Simulation summary

Cs$_{4}$Bi$_{2}$O$_{5}$ in No. 11 was studied in r2SCAN+rVV10, where its bulk modulus K equals 20 GPa. Within r2SCAN+U, the (11-1) face of Ti$_{2}$WO$_{6}$ in No. 162 is found to have an adsorption energy for H$_{2}$O bound to a cationic metal or metalloid centre of -1.67 eV, an adsorption energy for CO bound to a cationic metal or metalloid centre of -1.30 eV and a relative energy of adsorption ΔE$_{ad}$(CO) − ΔE$_{ad}$(H$_{2}$O) at a surface metal or metalloid ion of 0.36 eV. Within r2SCAN+rVV10, Co$_{2}$GeSe in No. 26 (remark: the magnetic order is undecided) is found to have a site magnetic moment (max.) of 1.27 μB, a saturation magnetisation μ_0M_s of 0.02 T, an absolute spin polarisation at the Fermi level of 26 % and a ferromagnetic stabilization energy relative to the lowest competing magnetic order of -37 meV per magnetic atom. Within HSE, ZnBeS$_{2}$ in No. 33 is found to have a N$_{v}$*K* for holes (HSE06) of 0.9, a m$_{h}$* in the lightest direction (HSE06) of 0.88 mₑ, a maximum effective mass of holes over all directions with the HSE06 hybrid functional of 1.48 mₑ, a minimum same-k energy spacing between the topmost valence band and the next near the valence band maximum in HSE06 of 0.04 eV, an assured HSE06 complexity factor for holes of 0.9 and an assured hole DOS mass m$_{dh}$ calculated with the HSE06 hybrid functional of 1.02 mₑ. Within r²SCAN, ZnMo$_{2}$O$_{7}$ in No. 14 is found to have a shear modulus G of 16 GPa and an E of 39 GPa. Within r2SCAN+rVV10, Ir$_{3}$AuBi$_{8}$ in No. 148 is found to have a calculated electronic band gap of 0.0 eV. The (001) face of Mg$_{11}$BeSnSi$_{11}$As$_{24}$ in No. 1 was studied in r²SCAN, where its γ$_{surf}$ equals 0.8 J/m2. MgIn$_{4}$ON$_{4}$ in No. 31 was studied in r2SCAN+rVV10, where its shear modulus G equals 50 GPa and its E equals 134 GPa. TaVO$_{5}$ in No. 62 was studied in r2SCAN+rVV10, where its shear modulus G equals 45 GPa and its E equals 121 GPa. The (0001) face of In$_{2}$Al$_{2}$Si$_{11}$C$_{11}$O$_{6}$ in No. 156 was studied in r2SCAN+rVV10, where its ionization potential (semilocal DFT) equals 8.44 eV and its semi-local DFT electron affinity (EA) equals 6.46 eV. Within r²SCAN, interstitial H in Cs$_{2}$Tl$_{2}$Pb in No. 15 is found to have an interstitial hydrogen binding energy of -0.13 eV, a ΔV on adding one H atom of 4.5 Å^3 and a change in total magnetization of the cell upon insertion of one H atom of 0.00 μB. The (010) face of Mo$_{4}$Cr$_{4}$Mn$_{4}$Si$_{23}$ in No. 5 (spin polarization neglected) was studied in r²SCAN (remark: may be polar), where its γ$_{surf}$ equals 2.1 J/m2. MgRu$_{4}$Ga$_{11}$ in No. 10 was studied in r²SCAN, where its bulk modulus K equals 116 GPa. Within r2SCAN, with faces that a learned potential relaxed and DFT didn't, Ba$_{11}$Ir$_{4}$O$_{24}$ in No. 88 is found to have an E$_{f}$ (5 nm NP, from slabs relaxed by MLIP, not DFT) of -2.057 eV/atom. Within r²SCAN, AlZr3GeSiSe3 in Pmn21 is found to have a formation energy of -1.1 eV/atom. CsBe2ScAl6V2O18 in R-3m (compare: mixture) was studied in PBEsol against the same mixture relaxed again, where its ΔE vs. competing-phase mixture (PBEsol) equals 42 meV atom⁻¹. Within r²SCAN, Li8Th3ZrTe12 in P2 is found to have a formation energy of -1.2 eV/atom. Within r²SCAN, Ti$_{4}$Pt$_{2}$B$_{9}$ in No. 156 is found to have a formation energy of -0.9 eV/atom. Within r2SCAN+rVV10, Sc$_{2}$CuSi in No. 11 is found to have a formation energy of -0.6 eV/atom. TaAlSi in No. 43 was studied in r2SCAN+rVV10, where its net spin moment equals 0.0 μB/atom. Within r²SCAN, famatinite-type In$_{0.25}$Ga$_{0.75}$N is found to have a formation energy of -0.5 eV/atom. chalcopyrite ZnGeP$_{2}$ in No. 122 was studied in r2SCAN+rVV10, where its area-averaged γ of the equilibrium crystal shape (ECS) equals 1.09 J/m2, its fraction of the Wulff shape covered by the predominant {hkl} family equals 34 %, its flatness of the Wulff polyhedron equals 1, its elongation of the equilibrium crystal shape equals 1.02, its ECS sphericity equals 0.96 and its nanoparticle formation energy (size 5 nm) equals -0.108 eV/atom. Within HSE, LiN$_{3}$ in No. 12 is found to have a calculated smallest direct band-gap energy E$_{g}$,dir of 5.52 eV. Tellurium substituting for iodine in ThGa₂I₆ in #14 was studied in the study of a defect in DD-RSH-CAM (with r2SCAN+rVV10's lattice and size correction), where its donor level below the CBM (DD-RSH-CAM) equals 2.16 eV, its DD-RSH-CAM acceptor ionisation energy of the defect, measured from the valence band edge equals 1.29 eV and its DD-RSH-CAM depth of the defect's deepest level from the nearer band edge equals 1.29 eV.